Computed values

When an O atom (bonded to 1 In and 2 Ga; 2.72 Å from the defect) at an O vacancy holding two H (charge +2; as one H on metal and a hydroxyl; the missing O was bonded to 2 In, 1 Ga and 1 Zn; nearest metals Ga at 2.0 Å, In at 2.2 Å, Zn at 2.5 Å, In at 2.5 Å and Zn at 3.2 Å) in amorphous form of InGaZnO4 is calculated with LAK on r2SCAN geometries (remark: such values missed their lab check; a learned potential made the glass), the quadrupole coupling C_Q of ¹⁷O is 4.87 MHz.